Tl2ZrO3 (space group P21/m); G0W0@r2SCAN; calculated Eg (G0W0): 2.52 eV
tetragonal Ba2SeO5 (space group No. 107); G0W0@r2SCAN; calculated Eg (G0W0): 4.68 eV
orthorhombic KBaPO4 (space group No. 62); G0W0@r2SCAN; calculated Eg (G0W0): 8.37 eV
Sr2Bi2Te5 (space group P-3m1); G0W0@r2SCAN; calculated Eg (G0W0): 1.09 eV
BiO(NO3) (space group Aem2); G0W0@r2SCAN; calculated Eg (G0W0): 5.14 eV
Ca3(PO4)2 (space group R-3m), atoms: as cut; G0W0@r2SCAN; calculated Eg (G0W0): 9.00 eV
orthorhombic Sn2Ta2O7 (space group No. 36); G0W0@r2SCAN; calculated Eg (G0W0): 3.34 eV
SrAs2O6 (space group P-31m); G0W0@r2SCAN; calculated Eg (G0W0): 6.63 eV